Cs2Na2BeP2 [R-3m] (gap: HSE06, wavelength: 589, thickness: 500) was studied in r2SCAN with independent particles and HSE06's gap, at 589 nm, where its real refractive index (589 nm) equals 2.70 and its optical birefringence at 589 nm equals 0.492. Bi2O2(C4O4) [C2/m] was studied in r2SCAN+rVV10, where its net magnetic moment μ equals 0.00 μB per atom. Within r2SCAN meta-GGA, Ag3Ta3O6(BO3)2 [P-62m] is found to have a calculated density of 7.13 g/cm^3, a decomposition energy (negative if stable) of 57 meV per atom and a cohesive energy (E_coh) of 6.23 eV atom⁻¹. Within r2SCAN meta-GGA, Sr2HfZrO6 [I4/m] is found to have a net magnetic moment μ of 0.00 μB per atom. Within r2SCAN meta-GGA, Sr2LuNbO6 [P21/c] is found to have a calculated density of 6.50 g/cm^3, a decomposition energy (negative if stable) of -47 meV per atom and a cohesive energy (E_coh) of 6.54 eV atom⁻¹. KNaPO3F [P21/m] was studied in r2SCAN meta-GGA, where its E_form equals -2.55 eV atom⁻¹. KClF [I4/mmm] was studied in HSE06 hybrid DFT (remark: without LO-TO splitting), where its maximum zone-center phonon frequency (no LO-TO splitting) equals 496 cm-1. ZrGaAl2 [I4/mmm] was studied in r2SCAN meta-GGA, where its net magnetic moment μ equals 0.00 μB per atom. Within HSE06 hybrid DFT, TiNF [Imma] is found to have a calculated smallest direct band-gap energy E_g,dir of 2.28 eV. Within r2SCAN meta-GGA, double perovskite La2MgZrO6 (remark: without LO-TO splitting) is found to have a maximum zone-center phonon frequency (no LO-TO splitting) of 752 cm-1. L21 MnFe2P was studied in r2SCAN meta-GGA, where its net magnetic moment μ equals 0.00 μB per atom. CsCu2ICl2 [P21/m] was studied in r2SCAN+rVV10, where its total (electronic + ionic) dielectric constant equals 6.1.